r²SCAN run on GaB (R3m) finished: density of states within about 0.2 eV of the Fermi level = 0.200 states/eV per atom, mean Fermi velocity = 12.81 10⁵ m/s, Drude plasma energy (mean over directions) = 9.225 eV, Drude plasma energy (in the basal plane) = 8.578 eV, Drude plasma energy (along c) = 10.40 eV, resistivity times mean free path, ρλ (mean over directions) = 8.544 10⁻¹⁶ Ω m²
PBEsol run on rhombohedral Au-Cu-Sn compound Au2CuSn (R3m, No. 160), -0.5% biaxial strain in the (10-10) plane finished: density of states within about 0.2 eV of the Fermi level = 0.347 states/eV per atom, mean Fermi velocity = 9.693 10⁵ m/s, energy relative to the unstrained cell = 0.375 meV/atom, mean in-plane stress, positive in tension = -0.422 GPa
HISS run on ZrTiPt (Imma) finished: density of states within about 0.2 eV of the Fermi level = 0.422 states/eV per atom
LDA run on rhombohedral cobalt platinum nickel silicide CoPt2NiSi2 (R3m, No. 160) finished: density of states within about 0.2 eV of the Fermi level = 0.315 states/eV per atom
PBEsol run on rhombohedral MoGeO2 (R-3m, No. 166), -2% uniaxial strain along [11-20] (remark: doubtful) finished: density of states within about 0.2 eV of the Fermi level = 0.335 states/eV per atom
vdW-DF-cx run on rhombohedral bismuth iron oxide BiFeO3 (R-3c, No. 167) finished: density of states within about 0.2 eV of the Fermi level = 0.606 states/eV per atom, spin polarisation near the Fermi level = -68.30 %, largest spin moment on one atom = 2.716 μB; vs observed: BiFeO3 (R3c): ordered moment 3.8 μB (for Fe, approximate)
TPSS run on Ti2AgAl3 (Cmmm), +1.5% biaxial strain in the (010) plane, other dimensions held finished: density of states within about 0.2 eV of the Fermi level = 0.514 states/eV per atom
PBEsol run on CaLuNi2As2 (P-3m1) finished: density of states within about 0.2 eV of the Fermi level = 0.505 states/eV per atom, shear modulus (Hill average) = 47.32 GPa, Young's modulus (Hill average) = 122.3 GPa, elastic constant C11 = 203.7 GPa, elastic constant C12 = 106.3 GPa, elastic constant C13 = 53.91 GPa
rev-vdW-DF2 run on orthorhombic Ta-Ag-Al compound TaAgAl (Imma, No. 74) finished: density of states within about 0.2 eV of the Fermi level = 0.516 states/eV per atom
r2SCAN+D3(BJ) run on 2H-TaSe2, +0.8% uniaxial strain along [1-100] finished: density of states within about 0.2 eV of the Fermi level = 0.784 states/eV per atom, energy relative to the unstrained cell = 0.644 meV/atom, uniaxial stress, positive in tension = 1.173 GPa
r2SCAN+D3(BJ) run on 1T-VSe2 (P-3m1), -2% uniaxial strain along [0001] finished: density of states within about 0.2 eV of the Fermi level = 0.534 states/eV per atom, mean Fermi velocity = 1.825 10⁵ m/s, spin polarisation near the Fermi level = 83.24 %, largest spin moment on one atom = 1.304 μB, energy relative to the unstrained cell = 0.902 meV/atom, uniaxial stress, positive in tension = -0.660 GPa
optB86b-vdW run on SrAu3Ga2 (P6/mmm) finished: density of states within about 0.2 eV of the Fermi level = 0.447 states/eV per atom
HSE12 run on PdNiCuGa (I-4m2) finished: density of states within about 0.2 eV of the Fermi level = 0.189 states/eV per atom, mean Fermi velocity = 12.21 10⁵ m/s
PBEsol run on tetragonal tantalum nitride Ta4N3 (I4/mmm, No. 139) finished: density of states within about 0.2 eV of the Fermi level = 0.326 states/eV per atom
SCAN run on tetragonal Co3SiAl2 (P4/mmm, No. 123) finished: density of states within about 0.2 eV of the Fermi level = 0.325 states/eV per atom, spin polarisation near the Fermi level = 54.18 %, largest spin moment on one atom = 0.650 μB
vdW-DF-cx run on tetragonal Cd2SnSiAs4 (I-42m, No. 121), +3.6% uniaxial strain along [100] finished: density of states within about 0.2 eV of the Fermi level = 0.117 states/eV per atom
r2SCAN+SOC run on rhombohedral indium gold antimonide InAu2Sb (R-3m, No. 166), +0.8% uniaxial strain along [1-100] finished: density of states within about 0.2 eV of the Fermi level = 0.432 states/eV per atom, mean Fermi velocity = 10.79 10⁵ m/s, energy relative to the unstrained cell = 0.081 meV/atom, uniaxial stress, positive in tension = 0.203 GPa
PBEsol run on tetragonal Ba-Ga-Cd compound BaGa3Cd (I4mm, No. 107) finished: density of states within about 0.2 eV of the Fermi level = 0.427 states/eV per atom
PBEsol run on tetragonal hafnium gallium arsenide Hf2GaAs3 (P-4m2, No. 115) finished: density of states within about 0.2 eV of the Fermi level = 0.324 states/eV per atom, shear modulus (Hill average) = 71.90 GPa, Young's modulus (Hill average) = 180.4 GPa, elastic constant C11 = 221.3 GPa, elastic constant C12 = 69.60 GPa, elastic constant C13 = 72.11 GPa
PBEsol run on orthorhombic Ba-Sr-Pd compound Ba2Sr3Pd (Immm, No. 71), -0.8% biaxial strain in the (001) plane finished: density of states within about 0.2 eV of the Fermi level = 0.970 states/eV per atom, energy relative to the unstrained cell = 0.604 meV/atom, mean in-plane stress, positive in tension = -0.272 GPa
PBEsol run on tetragonal Ag-Sn compound Ag5Sn2 (P4/mmm, No. 123) finished: density of states within about 0.2 eV of the Fermi level = 0.320 states/eV per atom
r2SCAN+rVV10 run on Pt3Au2 (P-3m1), +2% biaxial strain in the (11-20) plane finished: density of states within about 0.2 eV of the Fermi level = 0.866 states/eV per atom
optB88-vdW run on orthorhombic Ta2Nb2CN (Imm2, No. 44) finished: density of states within about 0.2 eV of the Fermi level = 0.789 states/eV per atom
r2SCAN+SOC run on hexagonal iridium ruthenium germanide IrRuGe (P-62m, No. 189) finished: density of states within about 0.2 eV of the Fermi level = 1.001 states/eV per atom